Compound & Space group & Theory & Result \\
\hline
Ag(NH3)2F·2NH3 & Pnna & r2SCAN+rVV10 & DOS effective mass md* of the conduction band 0.75 mₑ; Nc at room temperature 1.6e+19 cm^-3; energy of the next conduction band above the lowest one 0.54 eV; effective mass of a hole (m*h) 1.4 mₑ; density of states effective mass of holes 5.1 mₑ; effective density of states in the valence band at room temperature 2.9e+20 cm^-3 \\
Cl4 Cs1 Cu1 Tl1 & P21/m & r2SCAN+rVV10 & DOS effective mass md* of the conduction band 18 mₑ; Nc at room temperature 1.9e+21 cm^-3; E(next same-spin CB) − E(lowest CB) 0.00 eV; effective mass of a hole (m*h) 6.6 mₑ; density of states effective mass of holes 8.2 mₑ; effective density of states in the valence band at room temperature 5.9e+20 cm^-3 \\
C10H14O3S2 & P21 & r2SCAN+rVV10 & DOS effective mass md* of the conduction band 7.7 mₑ; Nc at room temperature 5.4e+20 cm^-3; energy of the next conduction band above the lowest one 0.00 eV; effective mass of a hole (m*h) 3.8 mₑ; density of states effective mass of holes 4.0 mₑ; effective density of states in the valence band at room temperature 2e+20 cm^-3 \\
C20H14Cl6Hg3N4 & P-1 & r2SCAN+rVV10 & DOS effective mass md* of the conduction band 3.3 mₑ; Nc at room temperature 1.5e+20 cm^-3; energy of the next conduction band above the lowest one 1.05 eV; effective mass of a hole (m*h) 3.7 mₑ; density of states effective mass of holes 5.1 mₑ; effective density of states in the valence band at room temperature 2.9e+20 cm^-3 \\
Ba3SrPa2N6 & C2/m & r²SCAN & DOS effective mass md* of the conduction band 0.57 mₑ; Nc at room temperature 1.1e+19 cm^-3; energy of the next conduction band above the lowest one 0.82 eV; effective mass of a hole (m*h) 0.81 mₑ; density of states effective mass of holes 1.5 mₑ; effective density of states in the valence band at room temperature 4.5e+19 cm^-3 \\
Ca5 Mg1 Se6 & C2/m & r2SCAN+rVV10 & DOS effective mass md* of the conduction band 1.0 mₑ; Nc at room temperature 2.5e+19 cm^-3; energy of the next conduction band above the lowest one 0.62 eV; effective mass of a hole (m*h) 0.81 mₑ; density of states effective mass of holes 1.3 mₑ; effective density of states in the valence band at room temperature 3.8e+19 cm^-3 \\
O8 Rb3 Sc1 V2 & P-3m1 & r²SCAN & DOS effective mass md* of the conduction band 2.5 mₑ; Nc at room temperature 1e+20 cm^-3; energy of the next conduction band above the lowest one 0.00 eV; effective mass of a hole (m*h) 3.5 mₑ; density of states effective mass of holes 11 mₑ; effective density of states in the valence band at room temperature 9.6e+20 cm^-3 \\
Tl4VF7 & C2/m & r2SCAN+U & DOS effective mass md* of the conduction band 16 mₑ; Nc at room temperature 1.6e+21 cm^-3; E(next same-spin CB) − E(lowest CB) 0.34 eV; density of states effective mass of holes 24 mₑ; effective density of states in the valence band at room temperature 2.9e+21 cm^-3; separation of the two highest valence bands in the VBM spin channel 0.14 eV \\